First-principles data

| compound | symmetry | case | method | remark | result |
|---|---|---|---|---|---|
| Zr5Pb3Sb | P63/mcm | neutral Pb-on-Zr antisite (8-fold site), 36-atom cell | r2SCAN | - | average outward displacement of the defect's nearest neighbors 0.084 Å; maximum host-atom displacement 0.140 Å |
| monoclinic ZnRu6Si5 | C2/m, #12 | - | r²SCAN+SOC | - | DOS within ~0.4 eV of EF 0.285 states/eV per atom |
| T′-La2CuO4 | I4/mmm | C substituting for O (6-fold site), 1 in 20 | MACE-MPA-0 (machine-learned potential) | - | ΔE_sub 6.1 eV |
| SnHf2MoS8 | C2/m | neutral Li interstitial, 24-atom cell, from the pure elements | SG4 | doubtful: it includes the strain energy of another functional's geometry | ΔEf -2.4 eV |
| MgPd7Sb2As2 | C2/m | (001) surface, 15.0 Å film | r²SCAN+SOC | - | calculated Eg 0.0 eV |
| rhombohedral MoWTa2O11 | R3m, #160 | - | rVV10 | - | E_form -2.6 eV atom⁻¹ |
| MnFeAlB2 | C2/m | - | r2SCAN | - | DOS within ~0.4 eV of EF 0.471 states/eV per atom; spin polarization near the Fermi level -4.27 %; maximum atom-resolved spin moment 1.387 μB; enthalpy of mixing ΔH_mix from the Cmmm end members Mn2AlB2 and Fe2AlB2 13.96 meV atom⁻¹ |
| monoclinic RhPoBr | C2/m, #12 | - | PET-MAD-S 1.6+D3(BJ) (machine-learned potential) | - | lowest zone-center optical phonon frequency (negative if imaginary) 61.07 cm^-1 |
| rhombohedral VKS2O8 | R-3, #148 | - | HSE06 | doubtful | calculated largest eigenvalue gap in the neighborhood of the Fermi level 3.350 eV |
| Ni2CuAl5 | R3m | (11-20) surface, 6.9 Å film | r2SCAN | - | average nearest-neighbor distance 2.433 Å; slab thickness between the outermost nuclei 5.730 Å; shortest interatomic contact 2.294 Å |
| monoclinic Zr8C3N4 | C2/m, #12 | C_N[0] (site 2 of 3), 30 atoms/cell | r²SCAN+SOC | - | DOS within ~0.4 eV of EF 0.240 states/eV per atom |
| monoclinic YBa3Sb3 | C2/c, #15 | - | PBEsol | - | calculated HOMO-LUMO gap 0.199 eV |